Calculated properties

diamond-cubic Ge (space group Fd-3m), Bi_Ge–Si_Ge, C_3v configuration in the +1 charge state, lattice constants fixed at measured values; r2SCAN; average Si–Ge bond length (3 bonds of the defect Si, 64-site supercell, single k-point) 2.389 Å; net spin magnetic moment 0 μB